According to r2SCAN, palladium hafnium fluoride (Pd$_{2}$HfF$_{8}$) in C2/m, monoclinic has an average Bader charge of Pd of 1.37 e, an average Bader charge of Hf of 2.92 e and an average Bader charge of F of -0.71 e.
According to r2SCAN, the Ag-Au-Zn compound Ag$_{6}$Au$_{5}$Zn in Immm, orthorhombic has an average Bader charge of Ag of 0.16 e, an average Bader charge of Au of -0.29 e and an average Bader charge of Zn of 0.51 e.
According to r²SCAN+rVV10, C4H8F4MoN2O4Zn in P3121 has an average Bader charge of N of -1.31 e, an average Bader charge of H of 0.40 e, an average Bader charge of Zn of 1.44 e, an average Bader charge of Mo of 2.95 e, an average Bader charge of C of 0.55 e and an average Bader charge of O of -1.07 e.
According to r²SCAN+rVV10, InBr2F in Immm has an average Bader charge of In of 1.79 e, an average Bader charge of Br of -0.50 e and an average Bader charge of F of -0.78 e.
According to r2SCAN, barium magnesium zinc germanide (Ba$_{2}$MgZn$_{4}$Ge$_{3}$) in P$\bar{4}$m2, tetragonal has an average Bader charge of Ba of 1.20 e, an average Bader charge of Mg of 1.36 e, an average Bader charge of Zn of -0.25 e and an average Bader charge of Ge of -0.92 e.
At the r2SCAN level, niobium gallium carbide (Nb$_{3}$Ga$_{2}$C) in P4$_{1}$32, cubic shows an average Bader charge of Nb of 0.98 e, an average Bader charge of Ga of -0.55 e and an average Bader charge of C of -1.84 e.
According to r²SCAN+U, manganese indium chromium oxide (MnIn$_{2}$CrO$_{6}$) in P1, triclinic has an average Bader charge of Mn of 1.83 e, an average Bader charge of In of 1.96 e, an average Bader charge of Cr of 1.88 e and an average Bader charge of O of -1.27 e.
According to r2SCAN, the Mn-Pd-Pt compound MnPd$_{5}$Pt$_{6}$ in Immm, orthorhombic has an average Bader charge of Mn of 1.10 e, an average Bader charge of Pd of 0.08 e and an average Bader charge of Pt of -0.25 e.
According to r2SCAN, the Zn-Ga-Al compound Zn$_{8}$Ga$_{6}$Al in R$\bar{3}$, rhombohedral has an average Bader charge of Zn of -0.08 e, an average Bader charge of Ga of -0.05 e and an average Bader charge of Al of 0.93 e.
According to r²SCAN+rVV10, CsAcSnS3 in P21/m has an average Bader charge of Cs of 0.82 e, an average Bader charge of Ac of 2.06 e, an average Bader charge of Sn of 0.87 e and an average Bader charge of S of -1.25 e.
According to r2SCAN, potassium lithium copper arsenide (KLi$_{2}$Cu$_{2}$As$_{2}$) in R$\bar{3}$m, rhombohedral has an average Bader charge of K of 0.77 e, an average Bader charge of Li of 0.86 e, an average Bader charge of Cu of -0.06 e and an average Bader charge of As of -1.19 e.
According to r²SCAN+U+rVV10, cesium tungsten bromide (CsWBr$_{6}$) in R3m, rhombohedral has an average Bader charge of Cs of 0.86 e, an average Bader charge of W of 2.03 e and an average Bader charge of Br of -0.48 e.